Simulation summary

1. Ge$_2$O$_7$S in Pmn2$_1$: r²SCAN + SOC spin splitting ΔE$_{VB}$ 2 meV, conduction-band spin splitting Δ$_c$ 0.00 meV
2. FrS$_2$AtO$_8$ in C2/m: r²SCAN + SOC spin splitting ΔE$_{VB}$ 0.00 meV, valence-band spin-splitting strength α$_v$ 0.00 eV Å, conduction-band spin splitting Δ$_c$ 0.00 meV, conduction-band spin-splitting constant α 0.00 eV Å
3. KLiTiN2 in C2/m: r²SCAN + SOC spin splitting ΔE$_{VB}$ 0.00 meV, valence-band spin-splitting strength α$_v$ 0.00 eV Å, conduction-band spin splitting Δ$_c$ 0.00 meV, conduction-band spin-splitting constant α 0.00 eV Å
4. Ti3O5(SeO3) in P1: r²SCAN + SOC spin splitting ΔE$_{VB}$ 9 meV, conduction-band spin splitting Δ$_c$ 0.00 meV, conduction-band spin-splitting constant α 0.06 eV Å
5. In$_2$TeO$_6$ in P4$_2$/mnm: r²SCAN + SOC spin splitting ΔE$_{VB}$ 0.00 meV, valence-band spin-splitting strength α$_v$ 0.00 eV Å, conduction-band spin splitting Δ$_c$ 0.00 meV, conduction-band spin-splitting constant α 0.00 eV Å
6. CdN$_4$H$_{12}$B$_6$O$_{10}$ in Fdd2: r²SCAN + SOC spin splitting ΔE$_{VB}$ 0.00 meV, conduction-band spin splitting Δ$_c$ 0.00 meV
7. Ba$_5$Sb$_2$O$_{10}$ in Cmc2$_1$: r²SCAN + SOC spin splitting ΔE$_{VB}$ 4 meV, conduction-band spin splitting Δ$_c$ 0.00 meV
8. Cu$_2$HfTeSeS in C2/m: r²SCAN + SOC spin splitting ΔE$_{VB}$ 0.00 meV, valence-band spin-splitting strength α$_v$ 0.00 eV Å, conduction-band spin splitting Δ$_c$ 0.00 meV, conduction-band spin-splitting constant α 0.00 eV Å
9. PdAgNaSe$_2$ in Cmc2$_1$: r²SCAN + SOC spin splitting ΔE$_{VB}$ 2 meV, valence-band spin-splitting strength α$_v$ 0.09 eV Å, conduction-band spin splitting Δ$_c$ 10 meV
10. Ca$_2$KCsAs$_2$ in P4mm: r²SCAN + SOC spin splitting ΔE$_{VB}$ 6 meV, valence-band spin-splitting strength α$_v$ 0.11 eV Å, conduction-band spin splitting Δ$_c$ 0.00 meV
11. Y$_2$SrS$_4$ in Fd$\bar{3}$m: r²SCAN + SOC spin splitting ΔE$_{VB}$ 0.00 meV, valence-band spin-splitting strength α$_v$ 0.00 eV Å, conduction-band spin splitting Δ$_c$ 0.00 meV, conduction-band spin-splitting constant α 0.00 eV Å
12. β-USrO$_4$: r²SCAN + SOC spin splitting ΔE$_{VB}$ 0.00 meV, valence-band spin-splitting strength α$_v$ 0.00 eV Å, conduction-band spin splitting Δ$_c$ 0.00 meV, conduction-band spin-splitting constant α 0.00 eV Å
13. CeKRbCl$_6$ in P$\bar{3}$1c: r²SCAN + SOC spin splitting ΔE$_{VB}$ 0.00 meV, valence-band spin-splitting strength α$_v$ 0.00 eV Å, conduction-band spin splitting Δ$_c$ 0.00 meV, conduction-band spin-splitting constant α 0.00 eV Å
14. Y$_2$RbCsSe$_4$ in P$\bar{6}$m2: r²SCAN + SOC spin splitting ΔE$_{VB}$ 0.00 meV, conduction-band spin splitting Δ$_c$ 0.00 meV
15. C$_4$H$_2$Cl$_2$O$_3$ in P$\bar{1}$: r²SCAN + SOC spin splitting ΔE$_{VB}$ 0.00 meV, valence-band spin-splitting strength α$_v$ 0.00 eV Å, conduction-band spin splitting Δ$_c$ 0.00 meV, conduction-band spin-splitting constant α 0.00 eV Å
16. Na$_2$Al$_2$O$_7$B$_2$ in P$\bar{3}$1c: r²SCAN + SOC spin splitting ΔE$_{VB}$ 0.00 meV, valence-band spin-splitting strength α$_v$ 0.00 eV Å, conduction-band spin splitting Δ$_c$ 0.00 meV, conduction-band spin-splitting constant α 0.00 eV Å